DFT results

| crystal | system | theory | remark | e²qQ/h of ⁴⁷Ti [MHz] |
|---|---|---|---|---|
| rutile (titanium dioxide) | Cu_Ti center, charge -2, spin 1/2, about C2h symmetry, nucleus: Ti with 6 O at 1.85 to 2.12 Å, 3.44 Å from the atom with the most spin, mean of 2 alike | PBEsol on HSE06 geometries | not checked against measurements | -10.9 |